r²SCAN+U run on Mg5ZnO6 (space group C2/m, #12) finished: κph,a (300 K, r2SCAN+U BTE) = 18.86 W m-1 K-1, b-axis lattice thermal conductivity κl at T = 300 K from Boltzmann transport theory at the r²SCAN+U level = 17.76 W m-1 K-1, κL along c at 300 K (r2SCAN+U, phonon BTE) = 18.48 W m-1 K-1, largest eigenvalue of κ_lat (r2SCAN+U, phonon BTE, T = 300 K) = 19.31 W m-1 K-1, Λ50 (r2SCAN+U phonon BTE, 300 K) = 75.3 nm, orientation-averaged κph at 300 K with all elements monoisotopic (Boltzmann transport, r2SCAN with a Hubbard U correction) = 18.89 W m-1 K-1
r²SCAN, from the Fermi surface run on ScHf3N4 (space group Pm-3m, #221) finished: average plasma frequency = 8.01 eV
r2SCAN run on La2MgPdO6 (space group P21/c, #14) finished: Debye average elastic wave velocity (vm) = 3.72 km/s, longitudinal sound velocity along the fastest direction = 6.45 km/s, min. single-crystal sound speed (all directions) = 2.83 km/s, polycrystalline acoustic impedance = 41.5 MRayl, κ_min (Cahill, 300 K) = 1.13 W m-1 K-1
r2SCAN run on Ni7PdSi8 (space group P-1) finished: ρ = 6.27 g/cc, decomposition energy (negative if stable) = 21 meV atom⁻¹, cohesive energy = 5.09 eV atom⁻¹, DOS at the Fermi level = 0.27 per eV per atom
r2SCAN run on Y4In2O (space group P21/m) finished: modulus of rigidity = 30 GPa, E = 76 GPa
r2SCAN run on ZrCoGe (space group Pnma, #62) finished: B0 = 149 GPa
r2SCAN run on Y2AgAl3 (space group R-3m) finished: median-to-maximum ratio of the plasma frequencies along the three principal axes = 0.91, fraction of incident solar radiation absorbed by a flat surface = 41 %, daylight transmittance at a film thickness of 10 nm = 29 %, −ε1/ε2 at 633 nm = 0.23, power reflection coefficient at 633 nm = 56 %, reflectance contrast between polarisations at 633 nm = 2 points
r²SCAN+U run on Ag2CdO4 (space group I41/a) finished: net magnetic moment μ = 0.00 μB/atom
Boltzmann equation in r²SCAN run on SrTa8O14 (space group Pbam, #55) finished: proportion of the phonon thermal conductivity due to interband tunnelling at 300 K in r2SCAN = 7.10 %, κL,max/κL,min at 300 K (r2SCAN, BTE) = 1.51, smallest principal value of the lattice thermal conductivity tensor at 300 K from the Boltzmann transport equation with r²SCAN = 4.03 W m-1 K-1, average frequency-normalised phonon broadening at 300 K at the r2SCAN level = 1.2 %, κl,avg (300 K, phonon BTE, r2SCAN) = 5.14 W m-1 K-1
r2SCAN run on IrCu3 (space group Pnma) finished: transport spin polarization (negative if minority spins dominate) = 0.00 %, lowest plasma frequency ωp along any direction = 2.72 eV, largest principal value of the plasma frequency tensor = 4.07 eV, ρ × λ = 17.2 10⁻¹⁶ Ω m², resistivity–mean free path product along the most favorable axis = 14.9 10⁻¹⁶ Ω m², (ρλ)_max (worst axis) = 23.8 10⁻¹⁶ Ω m²
linear response in r²SCAN run on In3Se2S2 (space group C2/m, #12) finished: λep (r2SCAN, with any SOC correction) = 0.67
r²SCAN+rVV10 run on AgAlGeTe4 (space group I-4, #82) finished: cell volume per atom = 30.9 A^3/atom